DFT results

Crystal & Symmetry & System & Method & Remark & Equilibrium E_a for W-vacancy-assisted diffusion from the ground-state site, W-rich [eV] & Equilibrium activation energy Q for diffusion via C vacancies in the W-rich limit, measured from its lowest-energy site [eV] & Equilibrium activation energy Q for diffusion via W vacancies in the C-rich limit, measured from its lowest-energy site [eV] & Equilibrium E_a for C-vacancy-assisted diffusion from the ground-state site, C-rich [eV] \\
\hline
tungsten carbide (WC) & P-6m2, No. 187 & Sb dissolved, element-rich limits at μ_i = μ_i(pure element) or where a vacancy formation energy reaches zero, other compounds neglected & PBEsol on r2SCAN geometries & the same calculation in r2SCAN missed its lab check & 10.23 & 7.89 & 9.74 & 9.37 \\